Computed values

[r2SCAN meta-GGA] Al₇Fe₅Y (space group Imm2): volume = 14.5 Å³ per atom
[r2SCAN+rVV10] C₆F₂N₁₀O₁₀(112̄) surface (space group P2₁/c): surface energy = 0.15 J/m²
[HSE06+D3] luzonite-type In₀.₂₅Ga₀.₇₅As: net moment = 0.00 μB per atom
[HSE06 hybrid DFT] La3YO6 (space group Ia-3): calculated least direct gap = 4.77 eV
[GGA-PBEsol] BeN₂Ti₄ (space group Cmcm): volume = 11.4 Å³ per atom
[G0W0 with spin-orbit coupling] La₂PbTe₄ (space group I4̄2d): calculated band gap = 1.51 eV
[r2SCAN meta-GGA] AsNbTi (space group Pnma): volume = 16.7 Å³ per atom
[DD-r2SCANH with spin-orbit coupling] InNa₅S₄ (space group P2₁/m): calculated band gap = 4.14 eV
[r2SCAN+rVV10] La5As4Se (space group Immm): bulk modulus = 73 GPa
[r2SCAN meta-GGA] BaUO₄ (barium uranate) (space group Pbcm): shear modulus = 41 GPa, Young's modulus = 108 GPa
[r2SCAN meta-GGA] η-MgZn2 (space group P63/mmc), (10-10) surface, slab: large: adsorption energy of Cl by r2SCAN = -2.11 eV, adsorption energy of OH by r2SCAN = -1.68 eV, adsorption energy of Cl less that of OH by r2SCAN = -0.428 eV
[the study of doping limits (r2SCAN+rVV10, against HSE06's band edges)] chalcopyrite copper gallium telluride: p-type doping limit above the valence-band top = -0.41 eV, n-type doping limit below the conduction-band bottom = 0.76 eV
[r2SCAN meta-GGA] CdGeNa (space group P2₁/c): shear modulus = 20 GPa, Young's modulus = 51 GPa
[r2SCAN meta-GGA] Ir₃Ni₂Sr(101̄1) surface (space group P6/mmm), spin-restricted: surface energy = 2.04 J/m²
[r2SCAN meta-GGA] O₆SrTeZr(21̄1̄2) surface (space group P312): surface energy = 0.98 J/m²
[HSE06 hybrid DFT] Bi16CrSn15O56 (space group P-1): calculated band gap = 2.05 eV